Computed values

formula & space group & case & functional & result \\
\hline
CdMnS2 & P3m1 & element: Mn & r²SCAN+U+V (U and V by linear response) & largest atomic magnetic moment from r²SCAN+U+V 4.41 Bohr magnetons \\
LaMnZnGe2 & I-4m2 & - & DFT (r2SCAN) & density 6.83 g/cm^3; atomisation energy per atom 3.88 eV per atom; Fermi-level density of states 0.273 per eV per atom \\